Calculations on LiAl4O5(OH)3 in R3m with r²SCAN yield a shear modulus of 79 GPa and a Young's modulus of 199 GPa.